Calculated properties

When the (11-20) surface plane of TaFeGe (space group P63mc, hexagonal) (thickness t = 6.1 Å) is calculated with PBEsol (remark: doubtful), the specific surface energy is 2.4 J/m^2.
When the (110) surface of ZrAg5 (space group C2/m) (11.0 Å film) is calculated with r2SCAN, the specific surface energy is 1.3 J/m^2.